DFT results

At the r2SCAN level, Hg2Ru2O7 (Fd-3m) shows a magnetic moment per atom of 0.00 μ_B/atom.